Calculations on P on the C site in dimagnesium tricarbide (Mg$_{2}$C$_{3}$) (C2/m) (lattice site 4i, frac. coords [0.2, 0, 0.24]) with HSE06 hybrid DFT (remark: further charges may be stable) yield a (+/-) charge transition level above the VBM of 1.22 eV and a (+/-) charge transition level below the CBM of 1.08 eV.
Calculations on the (001) K$_{3}$BP$_{2}$ surface (C2/c) (K-terminated, with P beneath, from the bulk band edges) with r2SCAN+rVV10 yield a conduction band minimum below the vacuum level of 0.45 eV.